Compound & Symmetry & System & Method & Remark & Formation energy [eV] \\
\hline
In$_{2}$SbTe & P4/mmm & neutral $\mathrm{V_{Te}}$, 32-atom simulation cell, with respect to the elemental phases & DFT (PBEsol) & doubtful & 1.41 \\
Hf-Au-Al compound HfAuAl & F-43m & neutral $\mathrm{Hf_{i}}$, 48-atom simulation cell, with respect to the elemental phases & DFT (PBEsol) & doubtful & 1.98 \\
Ir2Ni3Cu3Al8 & P4mm & neutral Ir vacancy (8-fold site), 32-atom cell, from the pure elements & DFT (PBEsol) & - & 1.82 \\
C$_{8}$Si$_{5}$Ti$_{3}$ & Pm & neutral $\mathrm{V_{Ti}}$ (site 1 of 3), 32-atom simulation cell, with respect to the elemental phases & HSE06 hybrid DFT & doubtful: it includes the strain energy of another functional's geometry & 4.12 \\
Cd$_{2}$SSe$_{2}$Zn & Pm & neutral $\mathrm{V_{Zn}}$ (next to 2 S and 2 Se), 48-atom simulation cell, with respect to the elemental phases & HSE06 hybrid DFT & doubtful: it includes the strain energy of another functional's geometry & 4.59 \\
GeSi & R3m & neutral $\mathrm{Ge_{Si}}$ (site 5 of 8), silicon-rich, 48 atoms/cell & HSE06 hybrid DFT & doubtful: it includes the strain energy of another functional's geometry & -0.05 \\
Ir-Rh-Al compound Ir$_{5}$RhAl$_{6}$ & Cmmm & neutral $\mathrm{Rh_{Ir}}$ (site 2 of 3), 36-atom simulation cell, with respect to the elemental phases & r2SCAN meta-GGA & - & -0.27 \\
BiCuSeTe & - & neutral $\mathrm{Se_{Te}}$ in a sheet, 32-atom simulation cell, with respect to the elemental phases & HSE06 hybrid DFT & doubtful: it includes the strain energy of another functional's geometry & -0.23 \\